Computed values

Ga2Al3NP4 [R3m, no. 160]
functional: SevenNet-l3i5 (machine-learned potential)
single-crystal elastic constant C11: 65.12 GPa
single-crystal elastic constant C12: 151.7 GPa
single-crystal elastic constant C13: 47.80 GPa
single-crystal elastic constant C33: 176.6 GPa
single-crystal elastic constant C44: 34.55 GPa

CClN [I4mm], at 1.5 GPa
functional: PET-OMAD-S+D3(BJ) (machine-learned potential)
single-crystal elastic constant C11: 13.25 GPa
single-crystal elastic constant C12: 16.61 GPa
single-crystal elastic constant C13: 7.74 GPa
single-crystal elastic constant C33: 105.1 GPa
single-crystal elastic constant C44: -1.65 GPa

Ca3Ag2Sn [P4/mmm, no. 123], in the Ca3Ag2Ga lattice
functional: PET-OMat-S (machine-learned potential)
single-crystal elastic constant C11: 48.78 GPa
single-crystal elastic constant C12: 48.77 GPa
single-crystal elastic constant C13: 33.71 GPa
single-crystal elastic constant C33: 67.64 GPa
single-crystal elastic constant C44: 28.34 GPa

Li2InICl2 [I-42m, no. 121]
functional: PET-MAD-S 1.6 (machine-learned potential)
single-crystal elastic constant C11: 19.06 GPa
single-crystal elastic constant C12: 24.04 GPa
single-crystal elastic constant C13: 16.73 GPa
single-crystal elastic constant C33: 27.61 GPa
single-crystal elastic constant C44: -3.62 GPa

MgY3Sn2 [P4/mmm, no. 123]
functional: HSE
remark: doubtful: the cell is unstable against strain in DFT
single-crystal elastic constant C11: 28.65 GPa
single-crystal elastic constant C12: 87.52 GPa
single-crystal elastic constant C13: 48.71 GPa
single-crystal elastic constant C33: 82.40 GPa
single-crystal elastic constant C44: -22.51 GPa

CuSnSb [P3m1, no. 156]
functional: SevenNet-l3i5 (machine-learned potential)
remark: doubtful: it relaxed to a cell whose proportions differ from the given one's by over 8%
single-crystal elastic constant C11: 45.97 GPa
single-crystal elastic constant C12: 31.98 GPa
single-crystal elastic constant C13: 22.79 GPa
single-crystal elastic constant C33: 48.73 GPa
single-crystal elastic constant C44: -4.04 GPa

Co2MnPd [P4/nmm, no. 129]
functional: GGA-PBEsol
single-crystal elastic constant C11: 277.0 GPa
single-crystal elastic constant C12: 132.8 GPa
single-crystal elastic constant C13: 163.0 GPa
single-crystal elastic constant C33: 249.5 GPa
single-crystal elastic constant C44: 131.0 GPa
ν (Hill average): 0.298

Zr5Ta [P-62m, no. 189]
functional: GGA-PBEsol
remark: doubtful: the cell is unstable against strain in DFT
single-crystal elastic constant C11: -31.87 GPa
single-crystal elastic constant C12: 262.3 GPa
single-crystal elastic constant C13: 88.22 GPa
single-crystal elastic constant C33: 188.8 GPa
single-crystal elastic constant C44: 11.36 GPa